Calculated properties

Compound  Space group  Case  Method  Remark  EA [eV]
trigonal CsTlTe(11-20)  P3m1  7.5 Å thick film  r²SCAN+SOC  -  2.2
monoclinic Sr2ZnNBi(010)  P2_1/m  6.3 Å thick film  HISS  doubtful  2.7
Hg2Zn3S4Se  Cm  (010) surface, 5.9 Å film  HISS  -  3.8
rhombohedral CdGa4Sb4S(11-20)  R3m  4.3 Å thick film  HSE06  -  3.5
trigonal InSbSe3  P3m1  ultrathin sheet, 1 ML  LDA  doubtful  4.6
germanium monosulfide (GeS)  -  neutral Ge vacancy (VGe) in a sheet, cell size N_atoms = 32  HSE06  doubtful  6.2
cubic CsBaIrH6(110)  F-43m  11.7 Å thick film  r²SCAN  -  1.2
Sr2GaSbP  P21/m  (010) surface, 4.4 Å film  r²SCAN  -  3.4
monoclinic BiRhBr6  C2  ultrathin sheet, 1 ML  LDA  -  5.0
monoclinic W2MoS4Te2  Cm  ultrathin sheet, 2L  LDA  doubtful  3.6
tetragonal LaZnPO(100)  P4/nmm  6.0 Å thick film  BEEF-vdW  -  3.2
monoclinic Sr3Cd2P4(010)  C2/m  6.4 Å thick film  LDA  doubtful: the cells may differ in a second way, such as a distortion that only some of them made, so their differences needn't come from the stated change  3.0
monoclinic BaPdO3(100)  C2/m  4.9 Å thick film  HSE06  -  1.7
monoclinic SnGeBi2Se5(010)  Cm  5.8 Å thick film  HISS+SOC  -  3.9
orthorhombic cesium lead bromide (CsPbBr3)  Cmcm  (100) surface, 8.9 Å thick film  r²SCAN  -  2.7
cubic Zr2C  Fd-3m  (001) surface, 4.7 Å film  r²SCAN  -  3.4
CuV2O6  P-1  (110) surface, 6.4 Å film  HSE06  -  5.3
BeCu2Br4  I-42m  (100) surface, 11.2 Å film  sX-LDA  -  3.4
triclinic Ba2Se3(010)  P-1  14.7 Å thick film  HISS  -  1.5
tetragonal Rb2SrSnTe4(001)  I-42m  15.9 Å thick film  PBEsol+D3(BJ)  -  4.0
orthorhombic Ba2CaF6(010)  Immm  8.9 Å thick film  HISS  -  3.4
orthorhombic CsAlH2(100)  Cmcm  14.8 Å thick film  N12-SX  -  1.7
monoclinic Sr4SbBr5(100)  C2/m  9.2 Å thick film  HSE06  -  1.7
cubic Fr2RbLuF6(110)  Fm-3m  13.6 Å thick film  HISS  -  1.4
trigonal nickel perrhenate (NiRe2O8)  P-3m1  ultrathin sheet, 1 ML  vdW-DF2  -  6.0
hexagonal RbY2TlS4(11-20)  P-6m2  10.0 Å thick film  HISS  -  1.6
monoclinic LiBaGaP2(100)  C2/m  10.8 Å thick film  LDA  -  3.1
KLiZnTe2  C2/m  (100) surface, 18.0 Å film  optB86b-vdW  -  2.8
rhombohedral In5NP2Sb2(11-20)  R3m  4.2 Å thick film  r²SCAN+SOC  -  3.7
orthorhombic chromium sulfide chloride (CrSCl)  Pmmn  ultrathin sheet, 2L  vdW-DF  -  6.1
orthorhombic zirconium tetrafluoride (ZrF4)  Ccce  ultrathin sheet, 1 ML  AM05  -  4.2
tetragonal AgIn2AsSe2(100)  I-4m2  4.3 Å thick film  r²SCAN+D3(BJ)-ATM  -  4.2